Simulation summary

Compound & Case & Theory & QTAIM atomic charge of Mg in the ground state [e] & Bader charge difference Δq of Mg (defective minus pristine crystal) [e] \\
\hline
MgO & Au$_{\mathrm{Mg}}$, charge +3, atom: Mg with 6 O at 2.03 to 2.17 Å, 3.1 Å from the defect & r²SCAN & 1.67 & 0.00 \\